Compound	Space group	Case	Method	Remark	Result
bixbyite In₂O₃	-	Mo_In center, Wyckoff position 24d, 6 O neighbors, mean distance 2.19 Å, chemical potentials referenced to the elemental phases (Δμi = 0)	r2SCAN with HSE06 band edges	a lower state may be missing; not checked against measurements	formation energy with Fermi level in mid gap -2.99 eV; most stable charge with Fermi level in mid gap 3 e
β-Si₃N₄	P6₃/m	Ti_Si center, Δμi = 0 for all elements, relative to the elemental phases	DFT-HSE06	a hybrid suits this metal reservoir poorly; not checked against measurements	formation energy with Fermi level in mid gap 0.05 eV; most stable charge with Fermi level in mid gap 0.00 e; formation energy with Fermi level at valence band top (charge 0) 0.05 eV; formation energy with Fermi level at valence band top (charge -1) 3.63 eV; formation energy with Fermi level at valence band top (charge -2) 9.04 eV
3C-SiC	F4̄3m	Cr_C center, Δμi = 0 for all elements, relative to the elemental phases	rev-vdW-DF2 with HSE06 band edges	not checked against measurements	formation energy with Fermi level in mid gap 5.51 eV; most stable charge with Fermi level in mid gap 1 e
alpha-AlF3	R-3c	interstitial Ni, with the pure elements as reservoirs	DFT-HSE06	a lower state may be missing; a hybrid suits this metal reservoir poorly; not checked against measurements	formation energy with Fermi level in mid gap 2.20 eV; most stable charge with Fermi level in mid gap 1 e; formation energy with Fermi level at valence band top (charge +2) -7.98 eV; formation energy with Fermi level at valence band top (charge +1) -3.07 eV; formation energy with Fermi level at valence band top (charge -1) 14.84 eV; formation energy with Fermi level at valence band top (charge -2) 24.52 eV
zinc-blende GaAs	-	Cl_As center, Δμi = 0 for all elements, relative to the elemental phases	DFT-HSE06	not checked against measurements	formation energy with Fermi level in mid gap 0.91 eV; most stable charge with Fermi level in mid gap 2 e; formation energy with Fermi level at valence band top (charge +2) -0.44 eV; formation energy with Fermi level at valence band top (charge 0) 1.77 eV
monoclinic InAl₇N₈	Cm	Sn_Al center, alloy with ordered site occupancy, 2a crystallographic site with 4 adjacent nitrogen atoms, 1.91 Å away on average, μi set to the energy per atom of each pure element	r2SCAN with HSE06 band edges	not checked against measurements	formation energy with Fermi level in mid gap 3.61 eV; most stable charge with Fermi level in mid gap 1 e
triclinic HfZrO₄	P1̄	Sb_Zr center, ordered alloy, chemical potentials referenced to the elemental phases	rev-vdW-DF2 with HSE06 band edges	not checked against measurements	formation energy with Fermi level in mid gap 7.25 eV; most stable charge with Fermi level in mid gap 1 e
2H-WSe₂	-	Er_W center, Δμi = 0 for all elements, relative to the elemental phases	r2SCAN+rVV10 with HSE06 band edges	the guest's 4f shell is frozen; not checked against measurements	formation energy with Fermi level in mid gap -0.68 eV; most stable charge with Fermi level in mid gap -1 e
Ge4Se3S	P-1	La on Ge's site, an ordered alloy, on the 2i site with 1 S + 2 Se neighbours at a mean 2.53 Å, with the pure elements as reservoirs	r2SCAN+rVV10 with HSE06 band edges	not converged with the cell's size; not checked against measurements	formation energy with Fermi level in mid gap -4.37 eV; most stable charge with Fermi level in mid gap 1 e
rhombohedral BaTiO₃	R3m	Alᵢ center, Δμi = 0 for all elements, relative to the elemental phases	DFT-HSE06	a lower state may be missing; not checked against measurements	formation energy with Fermi level in mid gap -0.91 eV; most stable charge with Fermi level in mid gap 3 e; formation energy with Fermi level at valence band top (charge +3) -7.34 eV; formation energy with Fermi level at valence band top (charge +2) -3.96 eV
ZrO2	Pca21	Ta on Zr's site, with the pure elements as reservoirs	rev-vdW-DF2 with HSE06 band edges	not checked against measurements	formation energy with Fermi level in mid gap 1.44 eV; most stable charge with Fermi level in mid gap 1 e
beta-Ga₂O₃	-	Er_Ga center, Wyckoff position 4i, 6-fold coordinated by O at 2.00 Å on average, Δμi = 0 for all elements (elemental references)	rev-vdW-DF2 with HSE06 band edges	the guest's 4f shell is frozen; not checked against measurements	formation energy with Fermi level in mid gap -3.19 eV; most stable charge with Fermi level in mid gap 0.00 e
sinoite (Si₂ON₂)	-	F_N center, Δμi = 0 for all elements, relative to the elemental phases	r2SCAN with HSE06 band edges	not checked against measurements	formation energy with Fermi level in mid gap 1.76 eV; most stable charge with Fermi level in mid gap 0.00 e
rock-salt MgO	-	As_Mg center, Δμi = 0 for all elements, relative to the elemental phases	DFT-HSE06	not checked against measurements	formation energy with Fermi level in mid gap 6.28 eV; most stable charge with Fermi level in mid gap 1 e; formation energy with Fermi level at valence band top (charge +3) -2.11 eV; formation energy with Fermi level at valence band top (charge +1) 3.02 eV; formation energy with Fermi level at valence band top (charge 0) 8.35 eV; formation energy with Fermi level at valence band top (charge -1) 14.02 eV
zinc-blende BP	F-43m	interstitial Si, with the pure elements as reservoirs	rev-vdW-DF2 with HSE06 band edges	a lower state may be missing; not checked against measurements	formation energy with Fermi level in mid gap 8.14 eV; most stable charge with Fermi level in mid gap 0.00 e
wurtzite CdS	P63mc	As on Cd's site, with the pure elements as reservoirs	r2SCAN+rVV10 with HSE06 band edges	not checked against measurements	formation energy with Fermi level in mid gap 2.38 eV; most stable charge with Fermi level in mid gap 1 e
tetragonal GeO₂	-	Fᵢ center, Δμi = 0 for all elements, relative to the elemental phases	rev-vdW-DF2 with HSE06 band edges	a lower state may be missing; not checked against measurements	formation energy with Fermi level in mid gap 2.73 eV; most stable charge with Fermi level in mid gap 1 e
tetragonal PbTiO₃	P4mm	Ru_Pb center, Δμi = 0 for all elements, relative to the elemental phases	DFT-HSE06	a hybrid suits this metal reservoir poorly; not checked against measurements	formation energy with Fermi level in mid gap 2.32 eV; most stable charge with Fermi level in mid gap 0.00 e; formation energy with Fermi level at valence band top (charge +4) -1.06 eV; formation energy with Fermi level at valence band top (charge +1) 0.76 eV; formation energy with Fermi level at valence band top (charge 0) 2.32 eV; formation energy with Fermi level at valence band top (charge -1) 4.29 eV
zinc-blende InSb	F4̄3m	Crᵢ center, Δμi = 0 for all elements, relative to the elemental phases	rev-vdW-DF2 with HSE06 band edges	an unsure finite-size correction; a lower state may be missing; not checked against measurements	formation energy with Fermi level in mid gap 1.68 eV; most stable charge with Fermi level in mid gap 1 e
2H-AlN	-	As_N center, Δμi = 0 for all elements, relative to the elemental phases	rev-vdW-DF2 with HSE06 band edges	not checked against measurements	formation energy with Fermi level in mid gap 5.76 eV; most stable charge with Fermi level in mid gap 0.00 e
hafnon (HfSiO₄)	-	Cᵢ center, Δμi = 0 for all elements, relative to the elemental phases	rev-vdW-DF2 with HSE06 band edges	a lower state may be missing; not checked against measurements	formation energy with Fermi level in mid gap 6.91 eV; most stable charge with Fermi level in mid gap 0.00 e
monoclinic ScAl₇N₈	Cm	C_Al center, alloy with ordered site occupancy, 2a crystallographic site with 4 adjacent nitrogen atoms, 1.91 Å away on average, μi set to the energy per atom of each pure element	DFT-HSE06	not checked against measurements	formation energy with Fermi level in mid gap 6.50 eV; most stable charge with Fermi level in mid gap 1 e; formation energy with Fermi level at valence band top (charge +1) 3.81 eV; formation energy with Fermi level at valence band top (charge -1) 10.57 eV; formation energy with Fermi level at valence band top (charge -2) 15.58 eV; formation energy with Fermi level at valence band top (charge -3) 20.77 eV
rhombohedral ZnInGaO₄	R3m	Pt_Zn center, Δμi = 0 for all elements, relative to the elemental phases	r2SCAN with HSE06 band edges	not checked against measurements	formation energy with Fermi level in mid gap 3.87 eV; most stable charge with Fermi level in mid gap 1 e